Computed values

A Ti atom (in C6H18N3Ti; bonded to 3 N, and to F of the surface) of reacted Ti(NMe2)4 (split into C6H18FN3Ti (with F from the slab, with no bond to the surface) and C2H6N (on Si)) on fluorine-passivated Si(100)-2×1 surface with a single F on every dimer atom (at a coverage of 0.85/nm²) was studied in PBEsol ΔSCF on r2SCAN+rVV10 geometries (remark: not checked against measurements; other products may be lower; less sure for a transition metal in a compound), where its core-level Ti 2p3/2 binding-energy shift (relative to Ti bonded to 4 N in gaseous Ti(NMe2)4) equals 1.15 eV.
Within PBEsol ΔSCF on r2SCAN+rVV10 geometries, a Ti atom (bonded to 4 O, and to 2 Si of the surface) of intact adsorbed Ti(OiPr)4 on pristine (001) facet of C54-type TiSi2 (at a coverage of 0.64/nm²) (remark: not checked against measurements; the thin slab distorts; the surface is metastable, as it has a lower form; less sure for a transition metal in a compound) is found to have a core-level Ti 2p3/2 binding-energy shift (relative to Ti bonded to 4 O in gaseous Ti(OiPr)4, after adding the adsorbate-free surface's work function) of -2.91 eV.